gas-phase dissociative ionization e⁻ + Li(Me-amd) → Li + Me-amd⁺ (rearranged) + 2 e⁻, Me-amd: N,N'-dimethylacetamidinato by CCSD(T)//ωB97X-D3(BJ) (remark: not checked against measurements) => 0 K thermochemical threshold energy 12.09 eV
rutile-type TiO2 with 1 Ca and 2 Ta substituted on the Ti sublattice per 8-formula-unit cell, space group Cm, lowest-energy configuration sampled, fully relaxed at zero pressure, a ≤ b in the parent rutile frame by PBEsol on r2SCAN+rVV10 geometries (remark: not checked against measurements) => mean Born dynamical charge of titanium in the a direction 5.53 e, average Born effective charge of Ti along the b axis 5.53 e, mean titanium Born dynamical charge along c 6.70 e, mean Born dynamical charge of tantalum in the a direction 7.49 e, average Born effective charge of Ta along the b axis 7.49 e, mean tantalum Born dynamical charge along c 7.54 e
HF attack on a GeH(GeH3)(SiH3)-SiH3 cluster representing SiGe with Ge–Si bond rupture in aqueous medium, explicit solvation by 3 extra waters, 1 molar etchant, direct channel, not via an adduct by r2SCAN-D4/SMD//B3LYP-D4 (remark: this method missed its lab check; the change with temperature is unreliable; ωB97M-V's barriers for Ge and SiGe are far above those from measured etch rates) => common logarithm of the transition-state theory (TST) rate per bond per second in 1 molar etchant at 80 °C -14.2
N on O's site in amorphous In-Ga-Zn oxide (In:Ga:Zn = 4:1:1), at an O site originally bonded to In at 2.11 Å, In at 2.11 Å, In at 2.11 Å by HSE06 (relaxed in HSE06) (remark: a learned potential made the glass; not checked against measurements, and a related check on crystals missed; the RPA puts such levels lower in energy; one site in one model; may include the glass's own relaxation) => (+/-) charge transition level below the CBM 0.93 eV
rutile tin dioxide, magnesium-on-tin substitution by r²SCAN (remark: this charge state isn't settled) => d_NN(Mg–O) at q = +2 1.91 Å, displacement of Mg from the lattice site in charge state +2 0.30 Å, d_NN(Mg–O) at q = +1 1.93 Å, displacement of Mg from the lattice site in charge state +1 0.28 Å, d_NN(Mg–O) at q = -1 2.06 Å, displacement of Mg from the lattice site in charge state -1 0.00 Å
adsorbate-free Ir (111) facet, Cl atom (bonded to 3 Ir of the surface) of the adsorbed product of the step MoO2Cl2 → MoO2Cl* + Cl*, surface coverage 0.98 nm⁻² by PBEsol ΔSCF on r2SCAN+rVV10 geometries (remark: not checked against measurements; the product may have lower forms) => Cl 2p3/2 core-electron binding energy shift (ΔCEBE) relative to Cl bound to Mo in an isolated MoO2Cl2 molecule once the adsorbate-free substrate's work function is added -2.07 eV
CH3NC adsorbate on Mo5Si3(110), Si-terminated by rev-vdW-DF2 => net Bader charge of the adsorbate -0.57 e, work function change upon adsorption at one adsorbate per 1.01 nm² -0.73 eV, wavenumber of the stiffest harmonic adsorbate mode 3027 cm^-1
a shorted capacitor of polar (Pca21) ZrO2 (111) between Si-ended NiSi2(111) electrodes, 6 cation planes thick, fluorite-type NiSi2 strained to fit the film, abrupt single-domain model, polarization counted from cubic fluorite by LDA on r2SCAN+rVV10 geometries (remark: not checked against measurements; the electrode is strained by up to 5.6%) => out-of-plane internal field E_int in the film (positive if parallel to the polarization) 2.4 MV/cm
amorphous InGaZnO4 of low density (5.53 g/cm³), Ga atom (bonded to 4 O; 3.57 Å from the defect) at an O vacancy (charge +2; the missing O was bonded to 2 In and 1 Zn; nearest metals Zn at 2.8 Å, In at 2.9 Å, Zn at 3.2 Å, In at 3.3 Å and Ga at 3.6 Å) by r²SCAN (remark: such values missed their lab check; a learned potential made the glass) => nuclear quadrupole coupling constant C_Q of ⁷¹Ga -9.0 MHz, asymmetry parameter η of the electric field gradient tensor 0.41
a-SiO2 slab with 4.1 surface OH per nm², reaction O-H* + Hf(NMe2)4 → O-Hf(NMe2)3* + HNMe2 (Hf(NMe2)4 = tetrakis(dimethylamido)hafnium) at a full inhibitor layer of 1,3-dimethylimidazol-2-ylidene (bound by IMe + H* → C5H9N2*; 0.7 per nm²), 10 Pa gas pressure, 1.45 nm² cell by transition-state theory on rev-vdW-DF2//r2SCAN+rVV10 (remark: not checked against measurements; from a constrained structure, not a true saddle; one patch of a glass that a learned potential made; the slab has a lower form; with estimated vibrations) => k_B T² d ln k/dT for the reaction from the adsorbed state at 250 °C 0.57 eV, log10 of the surface reaction rate constant relative to the adsorbed state, k in s⁻¹, T = 250 °C 7.6, log10 of the rate constant of the reverse reaction in s⁻¹ at 250 °C 0.2, lg of the reactive collision probability at the surface at 250 °C -4.8
beta-silicon nitride [P63/m, No. 176], carbon-on-silicon substitution neighboring a phosphorus-on-silicon substitution, charge 0, spin 1/2, about C1 symmetry, nucleus: N with 1 P at 1.54 Å and 1 Si at 1.66 Å, 2.51 Å from the atom with the most spin by DD-PBE0 on HSE06 geometries => isotropic ¹⁴N hfcc 14.8 MHz, ¹⁴N anisotropic hyperfine constant b (A∥ = a + 2b) 1.14 MHz, quadrupolar coupling constant C_Q for nitrogen-14 2.15 MHz, Voronoi spin population of the atom 0.027 electrons
an isolated pair of neutral S and Re atoms, lowest electronic state found, spin-unrestricted by scalar-relativistic Hartree-Fock (remark: unlike r2SCAN's) => net number of unpaired electrons at 0.25 Å 3, net number of unpaired electrons at 0.4 Å 3, net number of unpaired electrons at 0.45 Å 3, net number of unpaired electrons at 0.5 Å 3, net number of unpaired electrons at 0.9 Å 3, net number of unpaired electrons at 1.5 Å 3